Simulation summary

According to DFT (PBEsol), CsSi (001) [Cmcm] (11.7 Å film) has a mean distance to the nearest neighbour of 2.897 Å, a distance between the film's outermost nuclei of 11.82 Å and a shortest distance between two atoms of 2.183 Å.

According to DFT (PBE), HfSr2O4 (010) [Pbam] (15.5 Å film) has a mean distance to the nearest neighbour of 2.200 Å, a distance between the film's outermost nuclei of 13.97 Å and a shortest distance between two atoms of 2.050 Å.

At the PBE+D3(BJ) level, an isolated sheet of MoTaS2Se2 [Pm] (1 layer) shows a mean distance to the nearest neighbour of 2.476 Å, a height between the outermost atoms of 3.366 Å, a lattice constant a of 3.310 Å and a lattice constant b of 5.726 Å.

According to DFT (PBEsol), the (010) surface of W2Mo [Fmmm] (11.1 Å film) has a mean distance to the nearest neighbour of 2.667 Å, a distance between the film's outermost nuclei of 8.746 Å and a shortest distance between two atoms of 2.645 Å.

According to DFT (r2SCAN), half-Heusler FeTaSb (110) (14.7 Å film) (remark: doubtful) has a mean distance to the nearest neighbour of 2.502 Å, a distance between the film's outermost nuclei of 12.92 Å and a shortest distance between two atoms of 2.398 Å.

At the DFT (PBE) level, Fe6Mn (001) [C2/m] (16.9 Å film) (remark: doubtful) shows a mean distance to the nearest neighbour of 2.452 Å, a distance between the film's outermost nuclei of 16.21 Å and a shortest distance between two atoms of 2.430 Å.

According to DFT (PBEsol), a (11-20) surface slab of NbTaC (about 9 Å thick, with W for the outermost Ta) has a mean distance to the nearest neighbour of 2.116 Å, a height between the outermost atoms of 7.688 Å and a distance from a replaced site to the nearest atom of the rest of the film of 2.040 Å.

At the DFT (PBEsol) level, a (100) slab of güggenite (Cu2MgO3) (4.0 Å film) shows a mean distance to the nearest neighbour of 1.859 Å, a distance between the film's outermost nuclei of 2.171 Å and a shortest distance between two atoms of 1.821 Å.

According to DFT (PBE), PbAs2O6 (11-20) [P-31m] (7.5 Å film) has a mean distance to the nearest neighbour of 1.870 Å, a distance between the film's outermost nuclei of 7.359 Å and a shortest distance between two atoms of 1.716 Å.

According to DFT (PBEsol), the (010) surface of Ga2AlAsSb2 [Imm2] (6.4 Å film) has a mean distance to the nearest neighbour of 2.558 Å, a distance between the film's outermost nuclei of 4.852 Å and a shortest distance between two atoms of 2.466 Å.

According to DFT (PBE), FeCl2 (100) [P4_2/mnm] (5.9 Å film) (remark: not the ground state) has a mean distance to the nearest neighbour of 2.363 Å, a distance between the film's outermost nuclei of 5.208 Å and a shortest distance between two atoms of 2.361 Å.

According to DFT (PBEsol), Zn2STe (11-20) [P3m1] (6.1 Å film) has a mean distance to the nearest neighbour of 2.350 Å, a distance between the film's outermost nuclei of 4.684 Å and a shortest distance between two atoms of 2.244 Å.

According to DFT (PBEsol), In3Ag2 (10-10) [P-3m1] (12.2 Å film) has a mean distance to the nearest neighbour of 2.816 Å, a distance between the film's outermost nuclei of 10.89 Å and a shortest distance between two atoms of 2.757 Å.

At the DFT (PBE) level, fluorite-type BaCl2 (110) (15.5 Å film) shows a mean distance to the nearest neighbour of 3.126 Å, a distance between the film's outermost nuclei of 13.16 Å and a shortest distance between two atoms of 3.050 Å.

According to DFT (PBE), Al2GaAsSb2 (11-20) [P3m1] (4.3 Å film) has a mean distance to the nearest neighbour of 2.536 Å, a distance between the film's outermost nuclei of 2.917 Å and a shortest distance between two atoms of 2.421 Å.

At the DFT (PBEsol) level, rock-salt MgO (110) (8.9 Å film) shows a mean distance to the nearest neighbour of 2.035 Å, a distance between the film's outermost nuclei of 7.365 Å and a shortest distance between two atoms of 2.005 Å.